First-principles data

Within DFT-PBEsol, white tin (tin) (ε_[100] = -2.4%, uniaxial) (remark: doubtful) is found to have a total energy per atom referenced to zero strain of -1.250 meV/atom.

MgSe2Te3Zn4 [R3m, No. 160] (ε_[1-100] = +2%, uniaxial) was studied in SevenNet-l3i5 (machine-learned potential), where its total energy per atom referenced to zero strain equals 1.794 meV/atom and its uniaxial stress (tension positive) equals 1.035 GPa.

L12 FePt3 [Pm-3m, No. 221] (ε_[110] = +3%, uniaxial) was studied in MEAM (force field) (remark: not the ground state), where its total energy per atom referenced to zero strain equals 6.737 meV/atom and its uniaxial stress (tension positive) equals 4.716 GPa.

Within r2SCAN+SOC, Ag2Br6GeSn [R3, No. 146] (ε_[0001] = -4.5%, uniaxial) is found to have a total energy per atom referenced to zero strain of 1.995 meV/atom and a uniaxial stress (tension positive) of -0.435 GPa.

Within PET-OMAD-S (machine-learned potential), wurtzite beryllium oxide [P6_3mc, No. 186] (under +1.8% shear between [0001] and [1-100]) is found to have a total energy per atom referenced to zero strain of 0.872 meV/atom and a shear stress τ of 2.249 GPa.

wurtzite indium nitride ((10-10)-plane biaxial strain: -1.5%) was studied in DFT-PBEsol, where its total energy per atom referenced to zero strain equals 4.808 meV/atom and its mean biaxial stress (tension positive) equals -3.300 GPa.

diamond (carbon) (uniaxial [110] strain of -1.5%, laterally clamped) was studied in PET-OMat-S (machine-learned potential), where its total energy per atom referenced to zero strain equals 4.730 meV/atom and its uniaxial stress (tension positive) equals -17.72 GPa.

Within EAM (force field), Ag2PdPt5 [Immm, No. 71] (ε_[001] = +1.6%, uniaxial) is found to have a total energy per atom referenced to zero strain of 1.331 meV/atom and a uniaxial stress (tension positive) of 1.740 GPa.

Within DFT-PBEsol, potassium cyanide [Pmmn, No. 59] (under +4.5% shear between [001] and [100]) is found to have a total energy per atom referenced to zero strain of 0.927 meV/atom and a shear stress τ of 0.310 GPa.

Within DFT (r2SCAN), Al2As5In3 [R3m, No. 160] (ε_[0001] = +1.5%, uniaxial) is found to have a total energy per atom referenced to zero strain of 2.030 meV/atom and a uniaxial stress (tension positive) of 1.662 GPa.

As3B4Ga2Sb3 [P3m1, No. 156] ((0001)-plane biaxial strain: -1%) was studied in DFT-PBEsol, where its total energy per atom referenced to zero strain equals 2.640 meV/atom and its mean biaxial stress (tension positive) equals -2.312 GPa.

Ag2F6Pt [R-3, No. 148] (under +2.25% shear between [1-100] and [0001]) was studied in PET-MAD-S 1.6 (machine-learned potential), where its total energy per atom referenced to zero strain equals 0.224 meV/atom and its shear stress τ equals 0.236 GPa.

Within HISS, CaSb4Sr [P-1, No. 2] ((001)-plane biaxial strain: +1%) is found to have a total energy per atom referenced to zero strain of 1.592 meV/atom and a mean biaxial stress (tension positive) of 0.803 GPa.

Within PET-OMat-S (machine-learned potential), MoSi2-type PdTi2 [I4/mmm, No. 139] ((100)-plane biaxial strain: -1.5%) is found to have a total energy per atom referenced to zero strain of 3.625 meV/atom and a mean biaxial stress (tension positive) of -2.405 GPa.

Within PET-OMAD-S+D3(BJ) (machine-learned potential), barium aluminum tantalate [Fm-3m, No. 225] (ε_[001] = +1.5%, uniaxial) is found to have a total energy per atom referenced to zero strain of 1.664 meV/atom and a uniaxial stress (tension positive) of 2.827 GPa.

barium metatantalate [P-31m, No. 162] ((11-20)-plane biaxial strain: +3%) was studied in DFT-PBEsol, where its total energy per atom referenced to zero strain equals 10.90 meV/atom and its mean biaxial stress (tension positive) equals 3.729 GPa.

Mg2SnPbS2Se2 [Cm] (+2% uniaxial strain along [001]) was studied in r2SCAN+rVV10+SOC, where its total energy per atom referenced to zero strain equals 1.629 meV/atom and its uniaxial stress (tension positive) equals 1.136 GPa.

Within DFT (LDA), Al3InN5Sc [R3m, No. 160] (ε_[0001] = -2.4%, uniaxial) is found to have a total energy per atom referenced to zero strain of 7.045 meV/atom and a uniaxial stress (tension positive) of -7.813 GPa.

As3Ga2In4Sb3 [P3m1, No. 156] (ε_[1-100] = -1%, uniaxial) was studied in DFT (r2SCAN), where its total energy per atom referenced to zero strain equals 0.657 meV/atom and its uniaxial stress (tension positive) equals -0.701 GPa.

AsGa3InSb3 [Pmm2, No. 25] (ε_[100] = +0.75%, uniaxial) was studied in DFT-PBEsol, where its total energy per atom referenced to zero strain equals 0.373 meV/atom and its uniaxial stress (tension positive) equals 0.560 GPa.

Within DFT (r2SCAN), Cs3FO4Te [P-43m, No. 215] (+3% biaxial strain in (111), no Poisson relaxation) is found to have a total energy per atom referenced to zero strain of 7.316 meV/atom and a mean biaxial stress (tension positive) of 1.363 GPa.

pyrite-type lead dioxide [Pa-3, No. 205] (under +1.5% shear between [110] and [001]) was studied in r2SCAN+rVV10+SOC, where its total energy per atom referenced to zero strain equals 0.684 meV/atom and its shear stress τ equals 1.151 GPa.

Within DFT (LDA), zincblende indium phosphide ((110)-plane biaxial strain: +2%) is found to have a total energy per atom referenced to zero strain of 8.345 meV/atom and a mean biaxial stress (tension positive) of 2.639 GPa.

Within SCAN+rVV10, rhombohedral Sb2Te3 [R-3m] (+1.6% uniaxial strain along [1-100]) is found to have a total energy per atom referenced to zero strain of 1.308 meV/atom and a uniaxial stress (tension positive) of 0.840 GPa.

Within PET-MAD-S 1.6+D3(BJ) (machine-learned potential), BBe2F2FrO3 [R32, No. 155] ((0001)-plane biaxial strain: -2%) is found to have a total energy per atom referenced to zero strain of 7.934 meV/atom and a mean biaxial stress (tension positive) of -4.603 GPa.

Within BEEF-vdW, AgCsKSb [P2_1/m, No. 11] ((001)-plane biaxial strain: -2.4%) is found to have a total energy per atom referenced to zero strain of 2.372 meV/atom and a mean biaxial stress (tension positive) of -0.374 GPa.

Within PET-OMat-S (machine-learned potential), CuCrO2 [Cmcm] (-1.5% uniaxial strain along [100]) (remark: doubtful) is found to have a total energy per atom referenced to zero strain of 1.460 meV/atom and a uniaxial stress (tension positive) of -2.863 GPa.

Within PET-OMat-S (machine-learned potential), α-magnesium sesquicarbide ((001)-plane biaxial strain: -2.4%) is found to have a total energy per atom referenced to zero strain of 8.503 meV/atom and a mean biaxial stress (tension positive) of -4.421 GPa.

GaN4PZn2 [I-4, No. 82] (+3% biaxial strain in (001), no Poisson relaxation) was studied in optPBE-vdW, where its total energy per atom referenced to zero strain equals 21.68 meV/atom and its mean biaxial stress (tension positive) equals 9.987 GPa.

Ga4SeTe3 [Pm, No. 6] (under +1.5% shear between [100] and [010]) was studied in PBEsol+D3(BJ), where its total energy per atom referenced to zero strain equals 0.576 meV/atom and its shear stress τ equals 0.455 GPa.

Within DFT-PBEsol, 8H-SiC [P63mc] (+3% uniaxial strain along [1-100], other dimensions held) is found to have a total energy per atom referenced to zero strain of 13.74 meV/atom and a uniaxial stress (tension positive) of 13.90 GPa.

ZnMoO4 [P2/c] (-1.5% biaxial strain in the (100) plane) was studied in DFT-PBEsol, where its total energy per atom referenced to zero strain equals 3.617 meV/atom and its mean biaxial stress (tension positive) equals -3.600 GPa.